Simulation summary

According to r2SCAN+U, dipotassium manganate (space group Pnma) has a conduction-band effective mass of 4.40 m_e.
At the r2SCAN+U level, Ni3VSb2(PO4)6 (space group R3) shows a conduction-band effective mass of 4.90 m_e.
At the DFT (r2SCAN) level, KAsP2O8 (space group R-3) shows a conduction-band effective mass of 1.40 m_e.
At the DFT (r2SCAN) level, quartz-type aluminum orthoarsenate shows a conduction-band effective mass of 0.51 m_e.
At the DFT (r2SCAN) level, Ba3Sb2(PO4)4 (space group C2/c) shows a conduction-band effective mass of 9.10 m_e.
According to r2SCAN+rVV10, C16H17N3O2 (space group P-1) has a conduction-band effective mass of 2.80 m_e.
According to DFT (r2SCAN), Na5SnAs3 (space group P21/c) has a conduction-band effective mass of 0.14 m_e.
According to DFT (r2SCAN), AgCoS2 (space group R-3m) has a conduction-band effective mass of 0.45 m_e.
According to DFT (r2SCAN), Li2GeO3 (space group Cmc21) has a conduction-band effective mass of 0.54 m_e.
According to r2SCAN+rVV10, Sr6Si2NCl (space group Fm-3m) has a conduction-band effective mass of 0.17 m_e.
At the r2SCAN+rVV10 level, AgSn2TeS3 (space group R-3m) shows a conduction-band effective mass of 0.58 m_e.
According to r2SCAN+U+rVV10, NiHCl4 (space group P-1) has a conduction-band effective mass of 11.00 m_e.
At the r2SCAN+U level, Cu5Mn2O2(PO4)4 (space group C2) shows a conduction-band effective mass of 12.00 m_e.
According to DFT (r2SCAN), K2B2Se3O10 (space group Pnma) has a conduction-band effective mass of 2.60 m_e.
At the r2SCAN+rVV10 level, Cs5CoO2Te (space group P4/mmm) shows a conduction-band effective mass of 0.95 m_e.
According to DFT (r2SCAN), Th2S5 (space group Pbcn) has a conduction-band effective mass of 0.63 m_e.